Simulation summary

Within LDA+SOC, CsKCa2Bi2 (P4mm) (remark: doubtful) is found to have a hole mass (harmonic mean over directions) of 0.754 m_e. Cl₃IO₈Rb₄ (Imm2, #44) was studied in HLE16, where its hole mass (harmonic mean over directions) equals 2.973 m_e. Within rev-vdW-DF2, BiF₅N₂ (Immm, #71) (remark: doubtful) is found to have a hole mass (harmonic mean over directions) of 6.646 m_e. Within rev-vdW-DF2, HInS (Pm, #6) ([001] axis strained by +2%, remaining dimensions unchanged) is found to have a hole mass (harmonic mean over directions) of 2.384 m_e, an energy relative to the unstrained cell of 1.305 meV/atom and a uniaxial stress, positive in tension of 1.083 GPa. Within rVV10, C₁₆H₄F₁₀N₄ (P1̄, #2) (under 1 GPa) (remark: doubtful) is found to have a hole mass (harmonic mean over directions) of 2.468 m_e. Within rev-vdW-DF2, C₈H₆N₂O₂Se₄ (P1̄, #2) (ε_biax = +0.8% in the (100) plane) is found to have a hole mass (harmonic mean over directions) of 0.491 m_e. Within rVV10, PbSnMgTe3 (C2/m) (C2 order with 57% unlike pairs) is found to have a hole mass (harmonic mean over directions) of 0.132 m_e. Within mBEEF, Ca₂BiNbO₆ (calcium bismuth niobium oxide) (C2/m, #12) is found to have a hole mass (harmonic mean over directions) of 0.512 m_e. Ba₂BrKO₆ (R3̄, #148) (using the KBa₂O₆I cell parameters) was studied in r2SCAN meta-GGA (remark: doubtful: two programs disagree under PBEsol), where its hole mass (harmonic mean over directions) equals 4.611 m_e. Within r2SCAN+rVV10, yttrium oxide bromide (YOBr) (R3̄m, #166) is found to have a hole mass (harmonic mean over directions) of 2.477 m_e. Within MVS, Hf₄S₆Se₄Zr (P3m1, #156) (under 0.5 GPa) is found to have a hole mass (harmonic mean over directions) of 0.366 m_e. MgHg₂Zn₃Te₆ (magnesium mercury zinc telluride) (P3m1, #156) was studied in DFT (PBEsol), where its hole mass (harmonic mean over directions) equals 0.116 m_e.